Mg2BeS3 (space group Cc), under +4.5% shear between [010] and [001] / r²SCAN+D3(BJ) / E(ε) − E(0): 4.563 meV/atom / shear stress τ: 1.684 GPa
MnCo2Sn (space group Fm-3m), -1.5% equibiaxial strain in (001) / HSE06 (remark: doubtful) / E(ε) − E(0): 4.139 meV/atom / mean in-plane stress σ_∥ (positive = tensile): -2.741 GPa